DFT results

Within HSE06 on r²SCAN geometries, a Ga atom (bonded to 4 O; 3.47 Å from the defect) at an O vacancy holding one H (charge +1; as H on metal; the missing O was bonded to 1 In, 1 Ga and 2 Zn; nearest metals Ga at 1.9 Å, Zn at 2.0 Å, In at 2.1 Å, Zn at 2.6 Å and Ga at 3.5 Å) in a-InGaZnO4 obtained at a quenching rate of 270 K ps⁻¹ (remark: such values missed their lab check; a learned potential made the glass) is found to have a quadrupole coupling C_Q of ⁷¹Ga of 19.9 MHz.
the gas-phase insertion InF3 + SiH2 → In(SiH2F)F2 was studied in CCSD(T)//ωB97X-D3(BJ), where its reaction enthalpy at 298 K equals -352.5 kJ/mol.
A surface Cu atom (bonded to 9 Cu, and to Cl of the adsorbate; level with the adsorbate-free surface's top heavy atom; one of 3 alike) beside adsorbed atomic Cl on bare Cu(111) slab (coverage 1.14 per nm²) was studied in RPBE ΔSCF on r²SCAN+rVV10 geometries, where its core-level Cu 2p3/2 binding energy (from the Fermi level, calibrated to one measured line) equals 932.57 eV and its core-level Cu 2p3/2 binding-energy shift (relative to the substrate's own line) equals -0.24 eV.
the gas-phase reaction InMe2(CH2SiMe3) → InMe2 + CH2SiMe3 was studied in a collision-limit estimate on CCSD(T)//PBE0-D3(BJ) (remark: not checked against measurements), where its log10 of an upper bound on the high-pressure rate constant in s⁻¹ (200 °C) equals -10.6, its log10 of an upper bound on the high-pressure rate constant in s⁻¹ (300 °C) equals -5.2 and its log10 of an upper bound on the high-pressure rate constant in s⁻¹ (400 °C) equals -1.5.
Within r²SCAN, Ag on Hf's site in HfZrO4 in Pc (polar orthorhombic phase, Hf and Zr in alternate (001) planes, charge -3) (remark: such values missed their lab check) is found to have an initial-state O 1s binding-energy shift from the perfect crystal (one atom 2.6 Å from the defect's centre) of -0.80 eV, an initial-state O 1s binding-energy shift from the perfect crystal (one atom 3.2 Å from the defect's centre) of -0.39 eV and an initial-state O 1s binding-energy shift from the perfect crystal (one atom 3.6 Å from the defect's centre) of -0.47 eV.
Within binary-encounter-Bethe (BEB) theory on Hartree-Fock orbitals with an ωB97M-V threshold, gaseous SiMe2(SMe) (name: (methanethiolato)dimethylsilicon) (remark: not checked against measurements) is found to have a total electron-impact ionization cross section at 50 eV of 15.6 Å², a total electron-impact ionization cross section at 70 eV of 16.0 Å², a total electron-impact ionization cross section at 100 eV of 15.2 Å², a total electron-impact ionization cross section at 200 eV of 11.6 Å², a total electron-impact ionization cross section at 500 eV of 6.58 Å² and a total electron-impact ionization cross section at 1000 eV of 3.93 Å².
Within HSE, Tc on Si's site in 4H-SiC in P63mc (on the quasi-cubic site of Si, net spin 2 μB at charge +1 and 1 μB at charge 0) is found to have a mass-weighted displacement ΔQ between the charge states (+1/0) of 0.74 amu^½ Å and a largest displacement of an atom between the charge states (+1/0) of 0.05 Å.
gaseous Al2(OSiMe3)2H4 (from the crystal with space group C2/c, 2 formula units per primitive cell) was studied in rev-vdW-DF2, where its dipole moment equals 0.09 D and its mean Al-O bond length equals 1.860 Å.
Within harmonic transition-state theory on rev-vdW-DF2, the reaction RuCl(CO)3* → RuCl(CO)2* + CO* on Ru/Si-terminated CsCl-type RuSi(110) (remark: this method missed its lab check on barriers; the saddle has no imaginary mode on a rigid slab) is found to have a log10 of the forward rate constant in s⁻¹ (200 °C) of 10.6, a log10 of the forward rate constant in s⁻¹ (300 °C) of 11.0, a log10 of the forward rate constant in s⁻¹ (400 °C) of 11.3 and a log10 of the backward rate constant in s⁻¹ (300 °C, per site at unit coverages) of 6.7.
Within scalar-relativistic MP2, the isolated neutral Mg–I diatomic system (lowest electronic state found, relative to the separate atoms) (remark: not checked against measurements) is found to have an interaction energy (0.2 Å apart) of 11149.0 eV, an interaction energy (0.25 Å apart) of 6880.9 eV, an interaction energy (0.3 Å apart) of 4585.2 eV, an interaction energy (0.35 Å apart) of 3196.4 eV, an interaction energy (0.4 Å apart) of 2263.9 eV and an interaction energy (0.45 Å apart) of 1638.5 eV.
The etch step *NbOCl2 + *Cl → NbOCl3(g) (the Nb is an adatom, and takes Cl from the terrace) on Nb(110) with 0.8 Cl per nm² on its terrace (1.23 nm² cell) was studied in r²SCAN+rVV10 (remark: not checked against measurements; a higher saddle may lie on the way), where its activation barrier equals 0.51 eV, its reverse barrier (from the adsorbed products) equals 0.17 eV and its overall barrier (largest rise from any state to a later one, desorption included) equals 5.78 eV.
gas-phase negative ion formation via e⁻ + HfCl3(OAc) → HfCl2(OAc) + Cl⁻ was studied in PBE0-D3(BJ)//ωB97X-D3(BJ) (remark: not checked against measurements), where its thermochemical threshold energy at 0 K equals 1.63 eV.
Mo interstitial in a-NbN (relaxed from the largest voids, mean over sites) was studied in r²SCAN (remark: a learned potential made the glass), where its Bader charge of Mo (at the easiest hop's saddle) equals 0.72 e, its Bader volume of Mo (at the easiest hop's saddle) equals 15.5 Å³, its magnetic moment of Mo (at the easiest hop's saddle) equals 0.0 μB and its distance from Mo to its nearest atom (at the easiest hop's saddle) equals 2.03 Å.
free-standing ML β-ZrNCl containing one Re_Zr point defect was studied in HSE (remark: such values missed their lab check), where its transition level above valence band (+2/+1) equals 0.78 eV, its transition level below conduction band (+2/+1) equals 2.11 eV and its transition level relative to the vacuum level (+2/+1) equals -6.65 eV.
Within RPBE-D3//r²SCAN+rVV10, AlMe3 adsorbed on AlN(0001), with OH on three in four of the top Al atoms and H2O on the rest (coverage 1.00 per nm², intact) (remark: not checked against measurements; the slab has an unscreened polarization field; counts from the monomer, though the vapour can be largely dimers; the surface is metastable, as it has a lower form) is found to have an adsorption energy (negative if bound) of -1.01 eV.
BF3(ads) → BF2(ads) + F(ads) on the Ru(0001) surface was studied in harmonic transition-state theory on RPBE//rev-vdW-DF2, where its log10 of the backward rate constant in s⁻¹ (300 °C, per site at unit coverages) equals 10.6 and its log10 of the reaction probability per collision from the gas (300 °C) equals -13.3.
gas-phase negative ion formation via e⁻ + GaBr2I → GaBrI + Br⁻ was studied in ωB97M-V//ωB97X-D3(BJ) (remark: not checked against measurements), where its thermochemical threshold energy at 0 K equals 0.13 eV.
The Sc-H pair (Sc_{Ga}–H_{i}) in GaN (charge -1, Cs symmetry, atom: the defect's H, with 2 Ga and 1 Sc as neighbours) was studied in r²SCAN, where its single-atom (Einstein) wavenumber (stiffest axis, with all other atoms held) equals 1627 cm-1, its single-atom (Einstein) wavenumber (middle axis, with all other atoms held) equals 1348 cm-1 and its single-atom (Einstein) wavenumber (softest axis, with all other atoms held) equals 1173 cm-1.
Within HSE06 on r²SCAN+rVV10 geometries, polar orthorhombic (Pca21) Hf0.5Zr0.5O2 with Sr on 6.25% of the cation sites and compensating vacancies on 3.12% of the O sites (stress-free, one quasi-random Hf15Zr15Sr2O62 cell, lowest unconstrained path found for polarization reversal in 32 formula units) is found to have a calculated band gap (at the transition state) of 5.4 eV.
As substituting for one Rh atom 2.2 Å beneath the stepped Rh(211) surface was studied in RPBE on rescaled rev-vdW-DF2 geometries (remark: the same calculation in rev-vdW-DF2 missed its lab check on pure metals), where its substitution energy (As taken from gaseous AsH3 minus 3/2 H2, Rh returned to solid Rh) equals -0.66 eV and its segregation energy (from the like site 4.5 Å deep, negative if this site is favored) equals -0.35 eV.
the elementary step Mo(PF2)(PF3)2* + * → Mo(PF3)2* + PF2* on Mo(110) was studied in r²SCAN+rVV10//rev-vdW-DF2 (remark: the same calculation in rev-vdW-DF2 missed its lab check), where its activation barrier from the adsorbed reactant equals 0.52 eV.
Within ωB97M-V//r²SCAN+rVV10, the reaction O-H* + Ru(chd)(CO)3 → O-Ru(CO)3(chd·H)* (Ru(chd)(CO)3 = tricarbonyl(1,3-cyclohexadiene)ruthenium) at a full inhibitor layer of acetic acid (bound by AcOH + OH* → C2H3O2* + H2O; 0.7 per nm²) on methylated amorphous SiO2 (a model of SiOCH), with 2.8 Si-CH3 and 1.4 OH per nm² (1.45 nm² cell) (remark: not checked against measurements; one patch of a glass that a learned potential made; the slab may have a lower form) is found to have a reaction energy (from the separated reactants to the adsorbed products) of 1.79 eV.
The reaction O(surface) + F2(g) → 2 F(surface) + 1/2 O2(g) on fluorinated w-ZnO(0001) (5.6 bridging F nm⁻²) after O → 2 F substitution at 3.7 O sites nm⁻² (1.08 nm² cell) was studied in HSE06//r²SCAN+rVV10 (remark: not checked against measurements; the polar slab has an unscreened field), where its mean reaction energy (from zero up to this coverage) equals -4.74 eV.
Ru2Al3(110) surface (Os2Al3 prototype) with one carbon adatom per simulation cell (155 Å² surface cell) was studied in PBEsol + Boltzmann transport (remark: the same calculation in r2SCAN missed its lab check on pure metals), where its diffuseness 1 - p of electron scattering (share of drift momentum lost, 0 if specular) equals 0.492, its added resistivity times thickness per surface of a thick film (averaged over current directions) equals 24.35 μΩ cm nm, its added resistivity times thickness per surface of a thick film (current along [1-10]) equals 19.51 μΩ cm nm, its added resistivity times thickness per surface of a thick film (current along [001]) equals 29.22 μΩ cm nm, its diffuse-scattering cross-section per defect equals 15.5 Å² and its rise in resistivity times thickness over the clean surface's, scaled to one defect per nm² equals 7.67 μΩ cm nm.